compound & system & theory & remark & result \\
\hline
PH$_3$ adsorbed on the clean Au(111) surface & intact molecule, surface coverage 0.86 nm^-2 & r2SCAN+rVV10 & this method missed its lab check; the real surface's reconstruction is left out & adsorption energy, negative when adsorption is favourable -0.94 eV \\
In2O3 (Ia-3) with Se on 6.25% of the In sites (1.9×10²¹ cm⁻³) & periodic array of neutral dopants, site beside 6 O, at the undoped r2SCAN lattice, site symmetry 1, no spin-orbit coupling & TASK on r2SCAN geometries & not checked against measurements; another form is close in energy, and other methods may prefer it & E$_F$ − E$_C$ (rigid-band approximation, undoped host at the same electron concentration) 1.593 eV; rigid-band density of states at the Fermi level of the undoped host at the same electron concentration 2.4e+21 per eV per cm³ \\
short-circuited metal-insulator-metal stack (metal: W(110), insulator: wurtzite Al$_{0.67}$Sc$_{0.33}$N(0001)) & 8 cation planes thick, ordered alloy with zigzag chains of the rarer cation, bcc W strained to fit the film, abrupt single-domain model, with 1 N added for each outermost cation at its top interface, polarized away from the top interface & PBEsol on r2SCAN+rVV10 geometries & the same calculation in HSE06 missed its lab check; an electrode reconstructed & electron barrier height for polarization directed away from the interface 2.01 eV; E$_C$ − E$_F$ at the interface that the polarisation points towards 1.05 eV; hole barrier height for polarization directed away from the interface 0.51 eV; hole Schottky barrier height with polarization pointing toward the interface 1.47 eV \\
V_O plus 2 N replacing 2 neighboring O, near the a-HfO$_2$/a-In$_2$O$_3$ heterointerface & a-HfO$_2$ side of interface 1, d = 0.0 Å & r2SCAN meta-GGA & one site in one model; one charge is only metastable; involves a charge at which two N have bonded as N2 or its anion; the defect moves or rebonds away from this site; includes a wider rearrangement of the stack; the same calculation in HSE06 missed its lab check & trap energy E$_T$ − E$_V$ for the +3/+2 transition, with respect to the a-In$_2$O$_3$ valence band 1.62 eV; trap energy E$_T$ − E$_V$ for the +2/+1 transition, with respect to the a-In$_2$O$_3$ valence band 2.14 eV; trap energy E$_T$ − E$_V$ for the +2/0 transition, with respect to the a-In$_2$O$_3$ valence band 1.70 eV \\
NH$_3$* on Rh(100) & periodic surface cell of 1.16 square nanometres & RPBE//rev-vdW-DF2 & - & average adsorption energy per adsorbate at a coverage of 0.9 nm⁻² (negative if bound) -0.64 eV; average adsorption energy per adsorbate at a coverage of 3.4 nm⁻² (negative if bound) -0.45 eV; average adsorption energy per adsorbate at a coverage of 5.2 nm⁻² (negative if bound) -0.28 eV; average adsorption energy per adsorbate at a coverage of 6.9 nm⁻² (negative if bound) -0.13 eV \\
a-In-Zn-O (cation ratio In:Zn = 1:5) & O atom (bonded to 4 Zn; 2.80 Å from the defect) at an O vacancy holding two H (charge +2; as one H on metal and a hydroxyl; the missing O was bonded to 2 In and 2 Zn; nearest metals Zn at 1.9 Å, Zn at 1.9 Å, In at 2.6 Å, In at 2.9 Å and Zn at 3.3 Å) & r2SCAN meta-GGA & not checked against measurements; a learned potential made the glass; without the cell's charged background, about 0.2 eV higher per unit of positive charge; with the core hole its sign may differ & initial-state O 1s core-level binding energy shift relative to the O average in the defect-free film -0.36 eV; change in the atom's initial-state O 1s binding energy on introducing the defect -0.03 eV \\
beta-silicon nitride & pair made of a C dopant on a N site and a Mg dopant on a Si site, charge 0, spin 1/2, on the N site with 3 Si at a mean 1.73 Å, about C1 symmetry, nucleus: Si with 4 N at 1.71 to 1.89 Å, 2.68 Å from the atom with the most spin & r2SCAN on HSE06 geometries & - & site spin magnetisation (Voronoi-cell integration) 0.010 electrons \\
a-In-Zn-O (cation ratio In:Zn = 1:3) & O atom (of a hydroxyl; neighbours Zn at 2.06 Å (which has 4 O), Zn at 2.07 Å (4 O), Zn at 2.12 Å (4 O); H at 0.972 Å; 0.97 Å from the defect) at interstitial H (charge +1; as a hydroxyl; nearest metals Zn at 2.3 Å, Zn at 2.4 Å, Zn at 2.5 Å, Zn at 2.8 Å and In at 3.3 Å) & r2SCAN ΔSCF & a learned potential made the glass; includes a lasting rearrangement of the glass; without the cell's charged background, about 0.2 eV higher per unit of positive charge & O 1s core-level binding energy shift relative to the O average in the defect-free film 1.38 eV \\